PET-MAD-S 1.6+D3(BJ) (machine-learned potential) run on orthorhombic CdHg2Te3 (Cmc21, no. 36) (remark: without LO-TO splitting) finished: ω_max(Γ) = 151 cm⁻¹
rVV10 run on orthorhombic Pb3S4Sn (Amm2, no. 38), under biaxial strain of +1.6% in the (001) plane (remark: without LO-TO splitting) finished: ω_max(Γ) = 238 cm⁻¹